Simulation summary

## α-cristobalite SiO2(101) surface with 4.9 single silanol groups/nm², reaction O-Si(SiCl3)Cl2* + H2O + NH3 → O-Si(SiCl3)Cl(OH)* + NH3·HCl (co-reactant's ligand exchange; following O-H* + Si2Cl6 → O-Si(SiCl3)Cl2* + HCl; the grafted Si is bonded to one O of the surface; SiCl3 = trichlorosilyl), slab area 1.63 nm² per cell
r2SCAN+rVV10 results
remark: charges from the smooth valence density
atoms-in-molecules (Bader) charge on the reacting silicon in the activated complex: 2.64 e
atoms-in-molecules (Bader) charge on the reacting chlorine in the activated complex: -0.74 e
atoms-in-molecules (Bader) charge on the reacting oxygen in the activated complex: -1.35 e
atoms-in-molecules (Bader) charge on the reacting hydrogen in the activated complex: 0.67 e
atoms-in-molecules (Bader) charge on the reacting nitrogen in the activated complex: -1.28 e

## bare β-Si3N4(0001), reaction ZrCl4 → ZrCl3* + Cl* (dissociative adsorption), slab area 1.50 nm² per cell
r2SCAN+rVV10 results
remark: other bonds change too; charges from the smooth valence density
atoms-in-molecules (Bader) charge on the reacting silicon in the activated complex: 2.84 e
atoms-in-molecules (Bader) charge on the reacting nitrogen in the activated complex: -2.11 e
atoms-in-molecules (Bader) charge on the reacting zirconium in the activated complex: 2.44 e
atoms-in-molecules (Bader) charge on the reacting chlorine in the activated complex: -0.63 e